Calculated properties

With vdW-DF-cx, we obtain for Ni8N (Fm-3m) (spin polarisation off) a density of states within about 0.2 eV of the Fermi level of 1.590 states/eV per atom.
Calculations on AgCu3Zn4 (P4/mmm) with PBEsol yield a density of states within about 0.2 eV of the Fermi level of 0.247 states/eV per atom.
With PBEsol, we obtain for Hf5Hg4Al (P4/mmm) (constrained to the Hf5Zn4Al lattice) a density of states within about 0.2 eV of the Fermi level of 0.587 states/eV per atom.
With LDA, we obtain for ZrMo2Se4Te2 (Cm) (+3% biaxial strain in the (010) plane) a density of states within about 0.2 eV of the Fermi level of 0.472 states/eV per atom.
With LDA, we obtain for La3Mg4Y (P4/mmm) a density of states within about 0.2 eV of the Fermi level of 1.024 states/eV per atom.
Calculations on LaIr3Ni2 (P6/mmm) with LDA+SOC yield a density of states within about 0.2 eV of the Fermi level of 0.929 states/eV per atom.
Calculations on Zr5Ru4In (P4/mmm) (+2.4% uniaxial strain along [100], other dimensions held) with HSE06 (remark: doubtful) yield a density of states within about 0.2 eV of the Fermi level of 0.224 states/eV per atom.
Calculations on MnFe2Co4Ni2 (P3m1) (on the lattice of MnFe2Co4Pd2) with HSE06 yield a density of states within about 0.2 eV of the Fermi level of 0.389 states/eV per atom, a spin polarisation near the Fermi level of -45.00 % and a largest spin moment on one atom of 3.725 μB.
With r2SCAN, we obtain for Pd6Se (R-3m) (-1% uniaxial strain along [1-100]) (remark: doubtful: the average over energy may be far from the value at the Fermi level itself, and can even change the other way) a density of states within about 0.2 eV of the Fermi level of 0.794 states/eV per atom.
Calculations on Mn2Pt3Ni5 (P4/mmm) with r2SCAN yield a density of states within about 0.2 eV of the Fermi level of 0.714 states/eV per atom, a spin polarisation near the Fermi level of -48.42 % and a largest spin moment on one atom of 3.671 μB.
Calculations on Y2Co4Si3P (P4mm) (spin polarisation off) with SOGGA yield a density of states within about 0.2 eV of the Fermi level of 0.656 states/eV per atom and an energy relative to the ferromagnetic start of 1.25 meV per Co atom.
With PBEsol, we obtain for CSi4 (Imm2) (biaxially strained by +4.5% in the (001) plane) (remark: doubtful: the k-mesh, or the interpolation on it, may be too coarse) a density of states within about 0.2 eV of the Fermi level of 0.050 states/eV per atom.